DFT results

Hf3SiGe2O12 (space group #3) was studied in PBE (remark: doubtful), where its hole conductivity effective mass (directional harmonic mean) equals 3.229 mₑ.
zinc-blende ZnS (space group F-43m) (+2.4% biaxial strain in the (001) plane, other dimensions held) was studied in revPBE, where its hole conductivity effective mass (directional harmonic mean) equals 0.372 mₑ. Experiment gives unstrained ZnS (zincblende, F-43m) a hole mass of 0.59 m_e (300 K).
SnO2 (space group P42/nmc) was studied in PBEsol (remark: doubtful: two programs disagree under PBEsol), where its hole conductivity effective mass (directional harmonic mean) equals 1.060 mₑ.
Sr2PbSnO6 (space group #12) was studied in PBE (remark: doubtful), where its hole conductivity effective mass (directional harmonic mean) equals 1.972 mₑ.
Within PBEsol, ordered Na2Mo0.5W0.5O4 (space group #216) (+1.2% [110] uniaxial strain) is found to have a hole conductivity effective mass (directional harmonic mean) of 4.692 mₑ, an energy difference ΔE with respect to the unstrained lattice of 0.357 meV/atom and a uniaxial stress (+ tensile, − compressive) of 0.873 GPa.
HfWO5 (space group #9) was studied in PBE (remark: doubtful), where its hole conductivity effective mass (directional harmonic mean) equals 3.649 mₑ.
ordered WS0.25Se1.75 (space group #156) (+2.4% (0001) biaxial strain, out-of-plane dimension fixed) was studied in PBE+D3(BJ), where its hole conductivity effective mass (directional harmonic mean) equals 0.850 mₑ, its energy difference ΔE with respect to the unstrained lattice equals 16.13 meV/atom and its average in-plane stress (tensile positive) equals 5.339 GPa.
Within rev-vdW-DF2, Sc2Ge2S5 (space group #164) is found to have a hole conductivity effective mass (directional harmonic mean) of 0.559 mₑ.
Within RPBE, ordered Ge1.5Si1.5N4 (space group #146) (remark: doubtful) is found to have a hole conductivity effective mass (directional harmonic mean) of 1.567 mₑ.
Within PBEsol, Y2GeSiO7 (space group Cm) is found to have a hole conductivity effective mass (directional harmonic mean) of 3.056 mₑ.
Within PBEsol, CSn3O8 (space group #160) (remark: doubtful) is found to have a hole conductivity effective mass (directional harmonic mean) of 4.002 mₑ.
CaCdAsI (space group #25) (lattice parameters set to CaMgAsI values) was studied in TASK (remark: doubtful), where its hole conductivity effective mass (directional harmonic mean) equals 1.823 mₑ.
LuAlSi2O7 (space group #15) was studied in r²SCAN (remark: doubtful), where its hole conductivity effective mass (directional harmonic mean) equals 2.309 mₑ.
Within PBE, KBiTi2O6 (space group #38) (lattice parameters set to KBiHf2O6 values) is found to have a hole conductivity effective mass (directional harmonic mean) of 1.716 mₑ.
wurtzite AlN (space group #186) (-0.5% equibiaxial strain in (10-10)) was studied in PW91, where its hole conductivity effective mass (directional harmonic mean) equals 0.663 mₑ, its energy difference ΔE with respect to the unstrained lattice equals 0.692 meV/atom and its average in-plane stress (tensile positive) equals -2.001 GPa.
Within PBE, ordered Mo0.5W0.5SSe (space group #187) is found to have a hole conductivity effective mass (directional harmonic mean) of 0.726 mₑ.
Within PBEsol+D3, cubic perovskite AlBiO3 (external pressure of 2.5 GPa) (remark: doubtful) is found to have a hole conductivity effective mass (directional harmonic mean) of 1.259 mₑ.
Within PBEsol+D3(BJ), LiC (space group #71) (+3% (010) biaxial strain, out-of-plane dimension fixed) is found to have a hole conductivity effective mass (directional harmonic mean) of 1.596 mₑ, an energy difference ΔE with respect to the unstrained lattice of 6.319 meV/atom and an average in-plane stress (tensile positive) of 2.811 GPa.
Zn4SiS6 (space group #9) was studied in mBJ, where its hole conductivity effective mass (directional harmonic mean) equals 0.823 mₑ.
Within RPBE, InGaO3 (space group R32) (remark: doubtful) is found to have a hole conductivity effective mass (directional harmonic mean) of 2.289 mₑ.
Within PBEsol, Ga2O3 (space group #164) is found to have a hole conductivity effective mass (directional harmonic mean) of 0.779 mₑ.
Within r²SCAN, a 2D form of PbBr2 is found to have a hole conductivity effective mass (directional harmonic mean) of 2.196 mₑ and an average in-plane Young's modulus of the sheet of 15.60 N/m.
ordered Ga0.6Al0.4N (space group #160) (-0.75% equibiaxial strain in (0001)) was studied in BLYP+D3(BJ), where its hole conductivity effective mass (directional harmonic mean) equals 0.589 mₑ.
Within LAK, Sr3AlAs3 (space group #64) (-4.5% [100] uniaxial strain) is found to have a hole conductivity effective mass (directional harmonic mean) of 0.558 mₑ.
Within PBE, Ge3N4 (space group #220) (-1.5% equibiaxial strain in (110)) (remark: doubtful) is found to have a hole conductivity effective mass (directional harmonic mean) of 1.512 mₑ and an energy difference ΔE with respect to the unstrained lattice of 6.679 meV/atom.
Within PBE, lead-tin yellow type I (Pb2SnO4) (space group #135) (external pressure of 4 GPa) is found to have a hole conductivity effective mass (directional harmonic mean) of 1.134 mₑ.
Within optB88-vdW, SiO2 (space group I41/amd) (remark: doubtful) is found to have a hole conductivity effective mass (directional harmonic mean) of 2.497 mₑ.
Within PBEsol, InGaAlP3 (space group #156) is found to have a hole conductivity effective mass (directional harmonic mean) of 0.236 mₑ, a modulus of rigidity (Hill average) of 42.02 GPa, a VRH-averaged elastic modulus E of 106.9 GPa, an elastic constant C11 of 139.9 GPa and an elastic constant C12 of 48.83 GPa.
Within vdW-DF-cx, InGa2Al2P5 (space group Imm2) (-3.6% biaxial strain in the (010) plane) is found to have a hole conductivity effective mass (directional harmonic mean) of 0.268 mₑ, an energy difference ΔE with respect to the unstrained lattice of 28.80 meV/atom and an average in-plane stress (tensile positive) of -5.969 GPa.
Ge5SiP6 (space group Cm) (+2.4% uniaxial strain along [100]) was studied in PBE+D3(BJ), where its hole conductivity effective mass (directional harmonic mean) equals 0.303 mₑ, its energy difference ΔE with respect to the unstrained lattice equals 1.035 meV/atom and its uniaxial stress (+ tensile, − compressive) equals 0.752 GPa.
Within PBE, Ta2O5 (space group Pmmn) (-0.75% biaxial strain in the (100) plane) is found to have a hole conductivity effective mass (directional harmonic mean) of 2.232 mₑ, an energy difference ΔE with respect to the unstrained lattice of 1.955 meV/atom and an average in-plane stress (tensile positive) of -2.614 GPa.
Within vdW-DF-cx, CuAlAsCl (space group R3m) (-1.2% biaxial strain in the (0001) plane) is found to have a hole conductivity effective mass (directional harmonic mean) of 0.349 mₑ, an energy difference ΔE with respect to the unstrained lattice of 2.122 meV/atom and an average in-plane stress (tensile positive) of -1.410 GPa.